First-principles data

| formula | space group | theory | computed least direct gap [eV] |
|---|---|---|---|
| CKO<sub>6</sub>Re | No. 82 | DFT-HSE06 | 6.21 |